Simulation summary

With HSE06, we obtain for NiPo in P6$_3$/mmc, No. 194 (remark: doubtful: it includes the strain energy of another functional's geometry) an E$_f$ of -0.1 eV/atom.
Calculations on Mg$_3$RuPd$_2$InGe$_2$ in Amm2, No. 38 with PET-OMat-S (machine-learned potential) yield an E$_f$ of -0.4 eV/atom.
With MACE-MPA-0 (machine-learned potential), we obtain for FeCoNi$_3$Pt$_3$ in C2/m, No. 12 an E$_f$ of -0.1 eV/atom.
With PBEsol, we obtain for Zr$_3$PdNiCuAl$_3$ in P$\bar{6}$, No. 174 an E$_f$ of -0.6 eV/atom.
With PBEsol+D3(BJ), we obtain for AgZn$_2$AlSe$_4$ in I$\bar{4}$2m, No. 121 (remark: doubtful: it includes the strain energy of another functional's geometry) an E$_f$ of -0.5 eV/atom.
With r²SCAN+SOC, we obtain for Mg$_2$Rh$_3$Si in Cmmm, No. 65 an E$_f$ of -0.8 eV/atom.
Calculations on Na$_2$TiF$_6$ in P$\bar{3}$1m, No. 162 with HSE06 yield an E$_f$ of -3.4 eV/atom.
Calculations on CdHg$_4$STe$_4$ in Imm2, No. 44 with r2SCAN yield an E$_f$ of -0.3 eV/atom.
Calculations on BaTl$_2$Mo$_2$O$_8$ in R$\bar{3}$m, No. 166 with LDA (remark: doubtful: it includes the strain energy of another functional's geometry) yield an E$_f$ of -2.3 eV/atom.
Calculations on Ta$_3$WSe$_8$ in Cm, No. 8 with r²SCAN+D3(BJ) yield an E$_f$ of -0.9 eV/atom.
Calculations on Ba$_5$SrO$_6$ in C2/m, No. 12 with r2SCAN yield an E$_f$ of -2.8 eV/atom.
Calculations on Mn3Ni2 in P4/mmm with HSE06 (remark: doubtful: it includes the strain energy of another functional's geometry) yield an E$_f$ of -0.2 eV/atom.
Calculations on La$_2$Pd$_2$Au$_3$ in C2/m, No. 12 with LDA (remark: doubtful: it includes the strain energy of another functional's geometry) yield an E$_f$ of -0.7 eV/atom.
With r2SCAN, we obtain for Mg$_5$CdGa$_2$ in Amm2, No. 38 an E$_f$ of -0.1 eV/atom.
With r2SCAN, we obtain for Cu$_4$Pd$_2$AuSn in Amm2, No. 38 an E$_f$ of -0.2 eV/atom.
With HSE06, we obtain for TiFeAs in P$\bar{6}$2m, No. 189 (remark: doubtful: it includes the strain energy of another functional's geometry) an E$_f$ of -0.3 eV/atom.
With PBEsol, we obtain for Zr$_2$TiPd$_4$Sb$_4$ in I$\bar{4}$2m, No. 121 an E$_f$ of -0.7 eV/atom.
With r²SCAN+SOC, we obtain for Mg$_2$Pb$_2$Se$_3$Te in P1, No. 1 (remark: doubtful: it includes the strain energy of another functional's geometry) an E$_f$ of -0.9 eV/atom.
Calculations on Hf$_2$TiTaS$_2$Te$_5$Se in Pm, No. 6 with mBEEF (remark: doubtful: it includes the strain energy of another functional's geometry) yield an E$_f$ of -0.9 eV/atom.
Calculations on Ti$_2$Co in Fd$\bar{3}$m, No. 227 with vdW-DF2 yield an E$_f$ of -0.3 eV/atom.
Calculations on CrPt$_2$Al in P4/mmm, No. 123 with MACE-MPA-0 (machine-learned potential) yield an E$_f$ of -0.6 eV/atom.
Calculations on Y$_8$CoAgAu in Cm, No. 8 with PBEsol yield an E$_f$ of -0.2 eV/atom.
With optB86b-vdW, we obtain for W$_3$Pt in Pm$\bar{3}$n, No. 223 (remark: doubtful: it includes the strain energy of another functional's geometry) an E$_f$ of 0.0 eV/atom.
Calculations on Hf$_3$Ti$_2$N$_5$ in I4/mmm, No. 139 with PET-OMAD-S (machine-learned potential) yield an E$_f$ of -1.9 eV/atom.